Calculations on a nearest-neighbor Al_B–Al_B pair in h-BN (P6_3/mmc) (at the measured lattice, charge +1, spin 1/2, about C2 symmetry, nucleus: B with 3 N at 1.41 to 1.43 Å, 1.41 Å from the atom with the most spin) with r²SCAN on HSE06 geometries yield a quadrupole coupling eQVzz/h of ¹¹B of 3.92 MHz and a net spin on the atom (in its Voronoi cell) of -0.005 electrons.